Simulation summary

Within r2SCAN, an O atom (bonded to 2 In and 1 Zn; 3.33 Å from the defect) at an O vacancy holding one H (charge +1; as H on metal; the missing O was bonded to 1 In, 1 Ga and 2 Zn; nearest metals In at 1.9 Å, Zn at 2.0 Å, Zn at 2.1 Å, Ga at 2.2 Å and Ga at 3.6 Å) in amorphous mixed oxide of indium, gallium and zinc in the atomic proportions 2:1:1 (remark: not checked against measurements; a learned potential made the glass; without the cell's charged background, about 0.2 eV higher per unit of positive charge; with the core hole its sign may differ) is found to have an O 1s binding energy shift in the initial-state approximation, relative to the O mean in the pristine film of -0.48 eV and a change in the atom's initial-state O 1s binding energy on introducing the defect of -0.01 eV.

The reaction O-Si(OEt)3* + H2O → O-Si(OH)(OEt)2* + EtOH (co-reactant's ligand exchange; following O-H* + Si(OEt)4 → O-Si(OEt)3* + EtOH; the grafted Si is bonded to one O of the surface) on a-SiO2 surface, OH coverage 4.1 nm⁻² (1.45 nm² supercell) was studied in r²SCAN+rVV10 (remark: one patch of a glass that a learned potential made), where its lower limit of the transition-state imaginary frequency equals 420 1/cm.

Within rev-vdW-DF2, the step in which adsorbed (CH3)3CNH2 and adsorbed O react to give adsorbed (CH3)3CNH and adsorbed OH on Mo(110) is found to have a length of the breaking N-H bond in the transition state of 1.75 Å, a H–O distance in the transition state, forming bond of 1.04 Å, a modulus of the imaginary harmonic frequency of the transition structure on a rigid slab of 139 1/cm, a net QTAIM charge on the adsorbate in the transition state of -1.12 e and an E_ZPE(TS) − E_ZPE(IS) of -0.12 eV.

Within PBE0-D3(BJ)//ωB97X-D3(BJ), the gas-phase EI fragmentation pathway CH2FCF3 + e⁻ → CH2FCF2 + F⁺ + 2e⁻ (parent molecule: 1,1,1,2-tetrafluoroethane) is found to have a thermodynamic threshold energy at 0 K of 22.63 eV.

An O atom (bonded to 1 In, 2 Ga and 1 Zn at 1.92 to 2.27 Å) in amorphous In-Ga-Zn oxide (In:Ga:Zn = 4:1:1) (defect-free, quenched sample 4) was studied in r2SCAN (remark: such values missed their lab check; a learned potential made the glass; the sign means little, as η is near 1), where its ¹⁷O quadrupolar coupling constant C_Q equals 2.79 MHz and its asymmetry parameter η of the electric field gradient tensor equals 0.95.

Within DD-r²SCAN, a Si dopant on a N site in hexagonal gallium mononitride (M_tot = 1 μ_B at q = +4, M_tot = 0 μ_B at q = +3, metastable state at q = +4) (remark: it has rearranged away from the named sites; one charge is never the lowest (negative U); the same atoms are lower as another defect; an unsure charge correction; such barriers missed their lab check, and real ones can be far lower) is found to have a Marcus-theory energy barrier to electron capture, initial charge +4 of 1.64 eV, a classical hole capture barrier at charge +3 from the configuration coordinate diagram of 0.03 eV and a Marcus barrier for hole capture in charge state +3 of 0.02 eV.

Within ωB97M(2) with measured sublimation enthalpies, the reaction Ru(CH2CHCH2)2(cod)(g) + 3 CH3CH2OH(g) → Ru(s) + 14/3 CH3CHCH2(g) + 3 CH3CHO(g) (cod: 1,5-cyclooctadiene) (remark: the same calculation in ωB97M-V missed its lab check) is found to have a reaction enthalpy at 298 K of 1.35 eV.

Within DD-PBE0, an O vacancy in amorphous InGaZnO4 of low density (5.24 g/cm³) (remark: a learned potential made the glass; not checked against measurements) is found to have a sample-to-sample standard deviation of the long-range migration barrier out of the deepest site, charge state +2 of 0.27 eV.

Within transition-state theory on r²SCAN+rVV10, the reaction Mo(PhEt)2 → C16H19Mo* + H* (by C-H scission; Mo(PhEt)2 = bis(ethylbenzene)molybdenum) at a full inhibitor layer of butanal (bound by butanal → C4H7O* + ½ H2; 4.0 per nm²), less one molecule per cell, on clean (110) facet of W (lateral cell area 1.48 nm², under 10 Pa of gas) (remark: not checked against measurements; with estimated vibrations) is found to have an Arrhenius E_a of the reaction from the adsorbed state at 250 °C of 0.38 eV, a log10 of the first-order pre-exponential factor for reaction of the adsorbed species in s⁻¹ at 250 °C of 11.6, a log10 of the first-order rate constant for reaction of the adsorbed species, in s⁻¹, at 250 °C of 8.0, a base-10 logarithm of the reverse rate coefficient in s⁻¹ at 250 °C of 3.2 and a log10 of the reactive sticking coefficient at 250 °C of -0.8.

A N dopant on an O site in monoclinic hafnium(IV) oxide (No. 14) (at the 4e position, surrounded by 3 hafnium and 1 oxygen atoms averaging 2.19 Å away) was studied in DD-RSH-CAM (remark: this method missed its lab check on levels), where its 0–0 transition energy for electron capture starting from charge state 0 equals 3.82 eV, its lattice relaxation energy for electron capture by the 0 charge state equals 1.24 eV, its mean energy of the phonons coupled to electron capture by a center of charge 0 equals 51 meV, its Huang–Rhys factor (lower bound) for electron capture in the 0 charge state equals 24.2, its classical ΔE_b for nonradiative electron capture at charge 0 equals 1.33 eV and its emission maximum assuming radiative electron capture by a center of charge 0 equals 2.58 eV.

The reaction aniline → NHPh* + H* (by N-H scission) on hydroxylated wurtzite ZnO(0001) (5.6 bridging OH/nm²) (lateral cell area 1.08 nm², under 10 Pa of gas) was studied in transition-state theory on rev-vdW-DF2//r²SCAN+rVV10 (remark: this method missed its lab check on sticking probabilities; includes a rearrangement of the surface; the polar slab has an unscreened field), where its log10 of the first-order rate constant for reaction of the adsorbed species, in s⁻¹, at 250 °C equals 11.0.

The reaction WCl5 → WCl4* + Cl* on clean (111) facet of Cu (lateral cell area 0.88 nm², under 10 Pa of gas) was studied in transition-state theory on optB88-vdW//r²SCAN+rVV10 (remark: r2SCAN+rVV10 missed its lab check on sticking probabilities; the product can fall back, so it assumes a further step that takes 1 s), where its log10 of the site-normalised net rate (s⁻¹) at 150 °C, parallel reactions not considered equals 2.8, its log10 of the site-normalised net rate (s⁻¹) at 250 °C, parallel reactions not considered equals 2.3, its log10 of the site-normalised net rate (s⁻¹) at 350 °C, parallel reactions not considered equals 1.9 and its log10 of the site-normalised net rate (s⁻¹) at 450 °C, parallel reactions not considered equals 0.8.